- tetragonal Cu2Fe2O5S2Sr3 (I4/mmm): OFR2 net magnetic moment 0.60 μB/atom
- monoclinic Cd5O12V4 (C2/c), at the lattice parameters of V4Mn5O12: r²SCAN net magnetic moment 0.29 μB/atom
- Sn5SiC4 (R3m), at 8 GPa: r2SCAN+rVV10 change in volume -8.126 %
- Pt5CoCu4Bi2 (Cm): LDA net magnetic moment 0.16 μB/atom